Computed values

PBEsol+DMFT run on Sb2CrS6 (space group P-1) finished: largest persistent d-electron local moment in the paramagnet = 2.887 μB, instantaneous d-shell moment (maximum over sites) = 3.171 μB
PBEsol+DMFT run on Heusler MgNi2In finished: largest persistent d-electron local moment in the paramagnet = 0.085 μB, instantaneous d-shell moment (maximum over sites) = 0.911 μB, quasi-particle mass in units of the bare band mass = 1.322
PBEsol+DMFT run on FeIr2Ni8 (space group C2/m), (110) surface, 3.4 Å film finished: largest persistent d-electron local moment in the paramagnet = 2.795 μB, instantaneous d-shell moment (maximum over sites) = 2.920 μB
PBEsol+DMFT run on H2CuSe2O6 (space group P21/c) (remark: not the ground state) finished: largest persistent d-electron local moment in the paramagnet = 0.922 μB, instantaneous d-shell moment (maximum over sites) = 0.969 μB
PBEsol+DMFT run on Pd5CdP (space group P4/mmm), S substituting for P, 1 in 4 finished: largest persistent d-electron local moment in the paramagnet = 0.017 μB, instantaneous d-shell moment (maximum over sites) = 0.682 μB
PBEsol+DMFT run on L10 FeNi (space group P4/mmm) finished: largest persistent d-electron local moment in the paramagnet = 2.083 μB, instantaneous d-shell moment (maximum over sites) = 2.504 μB
PBEsol+DMFT run on FeSn4 (space group P4/mcc) finished: largest persistent d-electron local moment in the paramagnet = 0.463 μB, instantaneous d-shell moment (maximum over sites) = 1.767 μB, quasi-particle mass in units of the bare band mass = 1.467
PBEsol+DMFT run on CaMnGe2O7 (space group C2) finished: largest persistent d-electron local moment in the paramagnet = 2.973 μB, instantaneous d-shell moment (maximum over sites) = 3.164 μB
PBEsol+DMFT run on RuCo2Ni2 (space group C2/m), (100) surface, 7.2 Å film finished: largest persistent d-electron local moment in the paramagnet = 0.873 μB, instantaneous d-shell moment (maximum over sites) = 1.650 μB, quasi-particle mass in units of the bare band mass = 2.114
PBEsol+DMFT run on W2V2S5Te3 (space group P3m1), neutral Cu interstitial, 36-atom cell finished: largest persistent d-electron local moment in the paramagnet = 0.661 μB, instantaneous d-shell moment (maximum over sites) = 1.962 μB
PBEsol+DMFT run on intermetallic RhPtNiGa (space group F-43m) finished: largest persistent d-electron local moment in the paramagnet = 0.624 μB, instantaneous d-shell moment (maximum over sites) = 1.176 μB, quasi-particle mass in units of the bare band mass = 2.178
PBEsol+DMFT run on delta′-Ti2N (space group I41/amd) finished: largest persistent d-electron local moment in the paramagnet = 0.077 μB, instantaneous d-shell moment (maximum over sites) = 1.558 μB, quasi-particle mass in units of the bare band mass = 1.200